r²SCAN gives a two-dimensional crystal of GeS₄Sb₂ (remark: doubtful) a valence band maximum below the vacuum level of 5.1 eV.
PBE+D3(BJ) gives a two-dimensional crystal of GaN a valence band maximum below the vacuum level of 5.3 eV.